| Compound | Symmetry | System | Theory | Result |
|---|---|---|---|---|
| CuAu-ordered GaAs0.5Sb0.5 | P-4m2 | neutral As vacancy (V_As), 32-atom supercell, referenced to the pure elements | PET-OMAD-S+D3(BJ) (machine-learned potential) | formation energy 2.72 eV |
| In2Se5 | I4/m | - | MS0 | electron effective mass 0.22 electron masses |